Computed values

Compound & Symmetry & Case & Functional & Remark & Result \\
\hline
baddeleyite-type hafnia & - & yttrium-titanium pair ($\mathrm{Y_{Hf}}$–$\mathrm{Ti_{Hf}}$), charge 0, spin 1/2, about C1 symmetry, nucleus: O with 3 Hf at 2.04 to 2.15 Å, 2.69 Å from the atom with the most spin & r²SCAN on HSE06 geometries & a lower, rearranged state exists; in a test radical the isotropic part was over 25% off the all-electron value & isotropic hyperfine interaction with the oxygen-17 nucleus -6.76 MHz; anisotropic ¹⁷O hyperfine coupling constant b (A∥ = a + 2b) -7.36 MHz \\
θ-aluminum oxide & C2/m & oxygen divacancy ($\mathrm{V_{O}}$–$\mathrm{V_{O}}$), charge -1, spin 1/2, on the O site with 3 Al at a mean 1.83 Å and the O site with 3 Al at a mean 1.79 Å, about C1 symmetry, nucleus: O with 3 Al at 1.79 to 1.87 Å, 4.2 Å from the atom with the most spin & DD-PBE0 on HSE06 geometries & - & isotropic hyperfine interaction with the oxygen-17 nucleus -38.2 MHz; anisotropic ¹⁷O hyperfine coupling constant b (A∥ = a + 2b) -3.01 MHz; ¹⁷O quadrupole coupling constant 2.52 MHz; site spin magnetisation (Voronoi-cell integration) 0.024 electrons \\